compound & symmetry & case & measured & method & remark & surface energy σ [J m-2] \\
\hline
CoCu (001) surface & P2/m, No. 10 & 6.1 Å thick & - & WC & doubtful: it includes the strain energy of another functional's geometry & 2.32 \\
BAlAsBi (11-20) surface & R3m, No. 160 & 7.9 Å thick & - & DFT-PBEsol & - & 0.74 \\
Hg2PBr (11-20) surface & R3m, No. 160 & 4.3 Å thick & - & DFT-PBE & - & 0.02 \\
Al3SbAs2 (11-20) surface & P3m1, No. 156 & 8.3 Å thick & - & DFT-PBEsol & doubtful: it includes the strain energy of another functional's geometry & 0.67 \\
ZrO2 & P42/nmc & (100) surface, 5.4 Å film & ZrO2 (tetragonal, P42/nmc): mean surface energy 0.9 J/m² (powder, nanostructure, surface enthalpy, nanocrystalline, area from XRD crystallite size, oxide melt solution calorimetry) & DFT-PBE & doubtful: it includes the strain energy of another functional's geometry & 1.61 \\
FeNiAs4 & R-3m & (11-20) surface, 6.1 Å film & - & DFT (LDA) & doubtful: it includes the strain energy of another functional's geometry & 0.91 \\
HfZrO4 & P21/m & (010) surface, 3.6 Å film & - & SevenNet-l3i5 (machine-learned potential) & - & 0.81 \\
MnP-type PtGe & Pnma & (100) surface, 11.7 Å film & - & PET-OMat-S (machine-learned potential) & - & 1.13 \\
zinc tin trioxide (100) surface & C2/m, No. 12 & 18.9 Å thick & - & rigid-ion Morse (force field) & - & 1.03 \\
Ag2SnTe3 (100) surface & Imm2, No. 44 & 9.1 Å thick & - & DFT-PBEsol & - & 0.28 \\
hafnium dioxide (100) surface & P4_2/nmc, No. 137 & 5.4 Å thick & - & PW91 & doubtful: it includes the strain energy of another functional's geometry & 1.80 \\
MgZn3O4 & Cm & (010) surface, 8.1 Å film & - & DFT-r2SCAN & doubtful: it includes the strain energy of another functional's geometry & 1.27 \\
Al4GeO8 (001) surface & C2/m, No. 12 & 7.6 Å thick & - & DFT-PBE & - & 1.28 \\
InCo (110) surface & Pm-3m, No. 221 & 4.3 Å thick & - & DFT-PBEsol & - & 1.31 \\
BaPtSb (11-20) surface & P-6m2, No. 187 & 4.6 Å thick & - & DFT-PBE & - & 0.55 \\
thorium oxide selenide (100) surface & P4/nmm, No. 129 & 6.0 Å thick & - & DFT-r2SCAN & - & 1.19 \\
thortveitite (Sc2Si2O7) & C2/m & (110) surface, 10.1 Å film & - & PET-OMat-S+D3(BJ) (machine-learned potential) & - & 1.10 \\
Pt3PdBi8 & R-3 & (0001) surface, 7.8 Å film & - & DFT-PBE & - & 0.68 \\
theta-CuGa2 (001) surface & - & 11.5 Å thick & - & rSCAN & doubtful: it includes the strain energy of another functional's geometry & 1.06 \\
Mn2SiGe & P21 & (100) surface, 9.3 Å film & - & PET-OMat-S (machine-learned potential) & - & 1.45 \\
AgInSn (11-20) surface & P3m1, No. 156 & 3.5 Å thick & - & DFT (LDA) & doubtful: it includes the strain energy of another functional's geometry & 0.68 \\
Y2AlSi2 (100) surface & Immm, No. 71 & 8.1 Å thick & - & DFT-r2SCAN & doubtful: it includes the strain energy of another functional's geometry & 1.48 \\
ordered Ge0.5Si0.5P (010) surface & Cm, No. 8 & 8.6 Å thick & - & BLYP & doubtful: it includes the strain energy of another functional's geometry & 0.24 \\
AlCu (100) surface & C2/m, No. 12 & 4.3 Å thick & - & DFT (LDA) & doubtful: it includes the strain energy of another functional's geometry & 1.20 \\
TlGaSeTe (100) surface & P4/mbm, No. 127 & 4.2 Å thick & - & PET-OMat-S (machine-learned potential) & - & 0.15 \\
Fe3Sn (110) surface & Fm-3m, No. 225 & 6.3 Å thick & - & CHGNet 0.3.0 (machine-learned potential) & - & 0.84 \\
CdHgZnTe3 (010) surface & Imm2, No. 44 & 9.2 Å thick & - & DFT-PBE & - & 0.17 \\
arsenopyrite iron arsenide sulfide (001) surface & - & 7.9 Å thick & - & PBE+U & doubtful: it includes the strain energy of another functional's geometry & 1.07 \\
ordered W0.5Mo0.5GeSi (010) surface & Cm, No. 8 & 8.2 Å thick & - & PET-OMat-S (machine-learned potential) & - & 2.12 \\
lanthanum yttriate (11-20) surface & P-3m1, No. 164 & 5.6 Å thick & - & r²SCAN+D3(BJ)-ATM & - & 1.48 \\
WSiGe (0001) surface & P3_212, No. 153 & 4.5 Å thick & - & SevenNet-l3i5 (machine-learned potential) & - & 1.07 \\
Cu3Zn & Pmmm & (110) surface, 8.4 Å film & - & DFT-PBE & doubtful: it includes the strain energy of another functional's geometry & 1.47 \\